Computed values

1. Ba₆PdSe₅ (C2/m, No. 12), 600 K: r2SCAN+rVV10 a-axis κph within one 100 nm crystallite 1.8 W/m·K, lattice contribution to the thermal conductivity along b within one grain of size 100 nm 1.6 W/m·K, lattice thermal conductivity along the c axis within a single 100 nm grain 1.8 W/m·K